Simulation summary

SevenNet-0 (machine-learned potential) gives a neutral lanthanum-on-gallium antisite in tetragonal La$_{5}$Ga$_{2}$Sn [I4/mcm, no. 140] (relative to the pure elements, supercell of 32 atoms) a defect formation energy of 1.73 eV. GGA-PBEsol gives a neutral P vacancy (site 2 of 3) in Ga5AlP3Sb3 [Pmm2] (24-atom cell, from the pure elements) a defect formation energy of 2.93 eV. r²SCAN gives a neutral tungsten-site vacancy in cubic TaW$_{2}$Mo [Fm$\bar{3}$m, no. 225] (relative to the pure elements, supercell of 32 atoms) a defect formation energy of 3.70 eV. HSE predicts that neutral helium at an interstitial site in hexagonal Hf$_{4}$SiN$_{3}$ [P6$_{3}$/mmc, no. 194] (relative to the pure elements, supercell of 64 atoms) (remark: doubtful: it includes the strain energy of another functional's geometry) has a defect formation energy of 3.05 eV. mBEEF predicts that a neutral N interstitial in Hf3CrAl2C2 [P3m1] (32-atom cell, from the pure elements) (remark: doubtful: it includes the strain energy of another functional's geometry) has a defect formation energy of -1.56 eV. r²SCAN predicts that a neutral yttrium-on-antimony antisite (site 2 of 3) in monoclinic Y$_{6}$AsSb$_{5}$ [C2/m, no. 12] (relative to the pure elements, supercell of 36 atoms) has a defect formation energy of 5.04 eV. GGA-PBEsol gives a neutral cobalt-on-iron antisite (next to 8 Co) in tetragonal Fe$_{3}$Co$_{2}$ [I4/mmm, no. 139] (in the iron-rich limit, using a cell of 25 atoms) a defect formation energy of 0.36 eV. PET-OMat-S (machine-learned potential) predicts that a neutral Cu vacancy in a sheet of Cu2MoCl6 (36-atom cell, from the pure elements) has a defect formation energy of 0.22 eV. GGA-PBEsol gives a neutral nickel-site vacancy (site 3 of 4) in triclinic Fe$_{4}$CoNi$_{7}$ [P$\bar{1}$, no. 2] (relative to the pure elements, supercell of 24 atoms) a defect formation energy of 2.12 eV. GGA-PBEsol predicts that a neutral ruthenium-on-zirconium antisite (14-fold site) in trigonal Zr$_{6}$RuTe$_{2}$ [P31m, no. 157] (relative to the pure elements, supercell of 27 atoms) has a defect formation energy of 1.45 eV. r2SCAN+D3(BJ) gives a neutral Nb vacancy (site 1 of 3) in Nb5C2 [P-1] (28-atom cell, C-rich) (remark: doubtful: it includes the strain energy of another functional's geometry) a defect formation energy of 3.75 eV. r²SCAN gives a neutral aluminum-on-arsenic antisite (site 6 of 6) in monoclinic GaAl$_{2}$As$_{3}$ [Pm, no. 6] (relative to the pure elements, supercell of 24 atoms) (remark: doubtful) a defect formation energy of 3.55 eV.